Computed values

1. orthorhombic europium(II) fluoride bromide (EuBrF) (space group Pnma, #62): r2SCAN meta-GGA (remark: the magnetic order is undecided) maximum magnetic moment on an individual atom 6.74 μB, saturation magnetization 1.20 T, energy advantage of parallel spin alignment over the best alternative arrangement 1 meV per magnetic atom